bare W(110), reaction Hf(NMe2)4 → C8H23HfN4* + H* (by C-H scission; Hf(NMe2)4 = tetrakis(dimethylamido)hafnium) at a full inhibitor layer of 3-hexyne (bound by hexyne → C6H9* + ½ H2; 3.4 per nm²), 1.48 nm² cell, gas at 10 Pa by transition-state theory on rev-vdW-DF2//r²SCAN+rVV10 (remark: not checked against measurements; a product has no bond to the surface, and might desorb; an unconfirmed saddle; with estimated vibrations) => decadic logarithm of the reverse reaction rate constant, k in s⁻¹, at 250 °C 3.9